Computed values

r²SCAN+rVV10 gives Mg2CdZnS4 in I-42m a formation energy from the elements of -1.25 eV atom⁻¹.
r²SCAN predicts that CaRu2O6 in P-31m has a shear modulus G of 49 GPa and an E of 129 GPa.
r²SCAN+U with independent particles and HSE06's gap, at 589 nm gives CdNi2TeO6 in R3 (gap: HSE06, wavelength: 589, thickness: 500) a n at 589 nm (for ħω < direct Eg) of 2.095 and an optical birefringence at λ = 589 nm (provided ħω is below the direct bandgap) of 0.022.
r²SCAN predicts that MgZr2O5 in Cmcm has a shear modulus G of 63 GPa and an E of 166 GPa.
strained cells' stresses (r²SCAN+rVV10) gives BaIn2Sb4 in Pnma an input longitudinal modulus for the AMSET calculation of 68 GPa.
r²SCAN gives Cu2CdGeTeSe3 in Cm a minimum frequency of the Γ-point optical and cell-doubling zone-boundary phonons (r2SCAN) of 40 1/cm.
r²SCAN+D4 predicts that SiAs4Te7 in P-3m1 has a K0 of 36 GPa.
r²SCAN predicts that cubic germanium monotelluride (210) in Fm-3m (remark: perhaps lowered by a distortion) has a surface energy per unit area of 0.23 J/m2.
r²SCAN, of the electrons alone, at long wavelengths gives KCd2Br5 in P21/m an optical birefringence of 0.076 and a refractive index n of 1.806.
AMSET without the carriers' screening of phonons (r²SCAN's bands fitted to HSE06's, with spin-orbit coupling) gives Li2CdO2 in P-3m1 a relative contribution of polar optical phonons to electron scattering in the pure crystal at 900 K of 99 %, an n-type power factor anisotropy at 900 K (AMSET, best-axis peak over worst-axis value at the same doping) of 1.1, an AMSET-calculated best-axis power factor (PF) at 900 K, maximized over electron concentration of 2.4 μW/(cm K²), an electrical conductivity σ calculated with AMSET for 10¹⁹ cm⁻³ electron doping at 900 K of 13 S/cm and an electron mobility at n = 10¹⁹ cm⁻³ and 900 K (AMSET) of 8 cm²/(V s).
anisotropic Eliashberg theory in r²SCAN predicts that LiSc3S4 in C2/m (spin-orbit: if heavy) has a r2SCAN superconducting critical temperature from the anisotropic Eliashberg equations with any spin–orbit coupling (SOC) correction applied of 0.2 K.
Boltzmann equation in r²SCAN gives γ-manganese(II) selenide (remark: without scattering by spins) a κL anisotropy (max/min) at room temperature from the r²SCAN phonon BTE of 1.16, a smallest principal value of the lattice thermal conductivity tensor at room temperature calculated with the r²SCAN functional of 8.90 W/(m K) and a r2SCAN BTE lattice thermal conductivity at room temperature, averaged over x, y and z of 9.34 W/(m K).
r²SCAN, from the optical spectrum predicts that BaMg6Zn2 in P4/mmm has a Drude plasma frequency of 5.59 eV.
r²SCAN predicts that NdCuO2 in R-3m has a highest Γ-point phonon frequency without LO–TO splitting of 665 1/cm, a phonon frequency ω of the strongest Raman-active mode with 120 < ω < 400 cm⁻¹ of 358 1/cm, a Raman scattering efficiency of the strongest peak in the 120–400 cm⁻¹ range of 163.7 10⁻⁹ per cm and steradian, a peak area of the strongest Raman mode in the 120–400 cm⁻¹ region normalized to the area of the entire spectrum of 82 % and a total Raman efficiency S_tot in the 120–400 cm⁻¹ window without LO lines of 163.7 10⁻⁹ per cm and steradian.
r²SCAN, harmonic predicts that Ca3MoO6 in R-3 has a r2SCAN frequency of the lowest optical mode at Γ (negative values denote imaginary frequencies) of 112 1/cm, a maximum Γ-point phonon frequency ω_max (r²SCAN, no non-analytic term correction) of 778 1/cm, a lowest phonon frequency at cell-doubling wave vectors from r2SCAN (negative values denote imaginary modes) of 79 1/cm, a phonon ω_min (r2SCAN, negative if imaginary, else 0) of 0 1/cm, a highest r2SCAN phonon frequency of 783 1/cm and a mean phonon wavenumber at the r²SCAN level of 345 1/cm.
GGA-PBEsol gives Y6As5 (131) in C2/m an E_vac − EF of 3.56 eV.
r²SCANh predicts that scandium tellurate (Sc2TeO6) in P321 has a calculated smallest valence-to-conduction band separation at the same k-point of 4.87 eV, a calculated band gap in the presence of spin-orbit coupling of 4.76 eV, a density of 4.92 g cm⁻³ and an energy relative to competing phases of -81 meV per atom.
r²SCAN gives SrGe6N8 in Imm2 a density of 5.17 g cm⁻³, an energy relative to competing phases of -15 meV per atom and an E_coh per atom of 4.55 eV atom⁻¹.
r²SCAN+rVV10 predicts that BaAg4Te3 in P4/mmm has a shear modulus G of 13 GPa and an E of 37 GPa.
r²SCAN+rVV10 gives CuSi2P3 in Cc a highest AO figure of merit for longitudinal acoustic waves of 27.86 10⁻¹⁵ s³/kg, a highest value of the Brillouin figure n⁷p²/(ρv) of 305.5 10⁻⁹ m² s/kg, a dn_avg/dP of -4.52 10⁻³ per GPa and a highest photoelastic stress coefficient of 35.2 per TPa.
r²SCAN predicts that Mg2HgZnS4 in I-42m has a K0 of 63 GPa.
r²SCAN predicts that Ac5Sn4 in Cmce has a formation energy from the elements of -0.87 eV atom⁻¹.
r²SCAN gives CrIr3 in P-6m2 a total magnetic moment per atom of 0.00 Bohr magnetons per atom.
r²SCAN predicts that La2Cu2Sn in Cmmm has a density of 7.16 g cm⁻³, an energy relative to competing phases of 53 meV per atom, an E_coh per atom of 4.25 eV atom⁻¹ and a DOS(EF) of 0.70 per eV per atom.